{"formula": "Mg2 O8 Ti3", "sg": "C2/m, No. 12", "xc": "r²SCAN", "formation energy [eV atom⁻¹]": -3.20}
{"formula": "As1 Mg3 Na1 Si1", "sg": "P4/nmm, No. 129", "xc": "HSE06", "formation energy [eV atom⁻¹]": -0.46}
{"formula": "Br1 Cl5 Na2", "sg": "C2/m, No. 12", "xc": "r²SCAN+rVV10", "formation energy [eV atom⁻¹]": -1.11}
{"formula": "F2 Mo1 O3 Sn1", "sg": "P1, No. 1", "xc": "r²SCAN", "formation energy [eV atom⁻¹]": -2.18}
{"formula": "Ba1 H6 La1 Na1", "sg": "P3, No. 143", "xc": "r²SCAN+rVV10", "formation energy [eV atom⁻¹]": -0.57}
{"formula": "Bi1 Br6 Cu1 Na2", "sg": "R3, No. 146", "xc": "r²SCAN+rVV10", "formation energy [eV atom⁻¹]": -1.09}
{"formula": "Cs2AgF3", "sg": "Immm", "xc": "r²SCAN+rVV10", "formation energy [eV atom⁻¹]": -2.33}
{"formula": "Bi1 S2 Tl1", "sg": "R-3m, No. 166", "xc": "r²SCAN", "formation energy [eV atom⁻¹]": -0.49}
{"formula": "In1 Mg2 Zn1", "sg": "Fm-3m, No. 225", "xc": "r²SCAN", "formation energy [eV atom⁻¹]": -0.06}
{"formula": "Bi4 O13 Re2", "sg": "Pc, No. 7", "xc": "r²SCAN+rVV10", "formation energy [eV atom⁻¹]": -1.57}
{"formula": "Be2 Co1", "sg": "Cmcm, No. 63", "case": "treated as non-magnetic", "xc": "r²SCAN", "formation energy [eV atom⁻¹]": -0.19}
{"formula": "Bi1 In1 Pb2", "sg": "P4/mmm, No. 123", "xc": "r²SCAN", "formation energy [eV atom⁻¹]": 0.03}
{"formula": "As4 Se4", "sg": "P2_1/c, No. 14", "xc": "r²SCAN+rVV10", "formation energy [eV atom⁻¹]": -0.11, "measured": "formation enthalpy -154 kJ/mol (monoclinic, 298.15 K)"}
{"formula": "In1 Pm1 Te2", "sg": "R-3m, No. 166", "xc": "r²SCAN", "formation energy [eV atom⁻¹]": -1.18}
{"formula": "Mo2CH", "sg": "I4_1/amd, No. 141", "xc": "r²SCAN", "formation energy [eV atom⁻¹]": -0.08}
{"formula": "CdSbSe2I", "sg": "R3m", "xc": "r²SCAN", "formation energy [eV atom⁻¹]": -0.48}
{"formula": "LiGaO2", "sg": "Pna21", "xc": "r²SCAN+rVV10", "formation energy [eV atom⁻¹]": -2.25}
{"formula": "Hg2 Si1 Te4", "sg": "I-4, No. 82", "xc": "HSE06", "formation energy [eV atom⁻¹]": -0.21}
{"formula": "As2 Mn2 Zn1", "sg": "C2/m, No. 12", "xc": "r²SCAN+rVV10", "formation energy [eV atom⁻¹]": -0.24}
{"formula": "ZrSnTe", "sg": "P4/nmm", "xc": "r²SCAN+rVV10", "formation energy [eV atom⁻¹]": -0.83}
{"formula": "Au4 Li2 Y1", "sg": "I4/mmm, No. 139", "xc": "PBE", "formation energy [eV atom⁻¹]": -0.67}
{"formula": "Bi2 C1 Hf2 Na2", "sg": "I4/mmm, No. 139", "xc": "LDA", "formation energy [eV atom⁻¹]": -0.39}
{"formula": "B6 Ca1 Hg2 O12", "sg": "P-1, No. 2", "xc": "HSE06", "formation energy [eV atom⁻¹]": -2.17}
{"formula": "Ir3 N1 Zr5", "sg": "P4/mmm, No. 123", "xc": "r²SCAN", "formation energy [eV atom⁻¹]": -1.03}
{"formula": "B4 V3", "sg": "P-4m2, No. 115", "xc": "r²SCAN", "formation energy [eV atom⁻¹]": -0.88, "measured": "B4 V3 (Immm): formation enthalpy -486.6 kJ/mol (298 K)"}
{"formula": "Al1 B1 Cs2 H8 O8", "sg": "P4/n, No. 85", "xc": "r²SCAN", "formation energy [eV atom⁻¹]": -1.69}
{"formula": "Cs1 Li1 Mo1 Se4", "sg": "I-4, No. 82", "xc": "r²SCAN+rVV10", "formation energy [eV atom⁻¹]": -0.92}
{"formula": "I4 Te1 Tl6", "sg": "P4/mnc, No. 128", "xc": "r²SCAN", "formation energy [eV atom⁻¹]": -0.65}
{"formula": "Ag1 Ca1 I1", "sg": "P-3m1, No. 164", "xc": "r²SCAN+rVV10", "formation energy [eV atom⁻¹]": -0.95}
{"formula": "LiPd2Cu", "sg": "P4/mmm", "xc": "r²SCAN", "formation energy [eV atom⁻¹]": -0.30}
{"formula": "F6 Lu1 Rb2 Tl1", "sg": "Fm-3m, No. 225", "xc": "r²SCAN", "formation energy [eV atom⁻¹]": -3.27}
{"formula": "Cl6 K3 Mg1 Na1", "sg": "R-3c, No. 167", "xc": "r²SCAN", "formation energy [eV atom⁻¹]": -2.22}